Simulation summary

Zn3HgSeTe2S (Pm)
functional: DFT-HSE06
calculated bandgap energy: 1.03 eV